Experimentally, TaRu (L1_0, P4/mmm) has a density of 14.83 g/cm³. At the r²SCAN level, TaRu [C2/c, monoclinic] shows a lattice constant a of 5.397 Å, a lattice constant b of 9.260 Å, a lattice constant c of 3.135 Å, a density of 14.69 g/cm³, a mean distance to the nearest neighbour of 2.687 Å and a mean distance from Ru to its 14 nearest neighbours of 2.933 Å. At the r²SCAN level, a neutral missing Ag atom (site 5 of 7) in Ag₇Al₃ [P1, triclinic] (cell size N_atoms = 30) shows a density of states within about 0.4 eV of the Fermi level of 0.271 states/eV per atom. At the GGA-PBEsol level, Mg₇PbS₄Se₂Te₂ [I4mm, tetragonal] shows a formation energy of -1.07 eV/atom. At the r²SCAN level, In6Ga4As3P3Sb4 [C222] shows an energy of mixing from In3Ga2As3Sb2 and In3Ga2P3Sb2 in the I-4m2 structure of -0.305 meV/atom.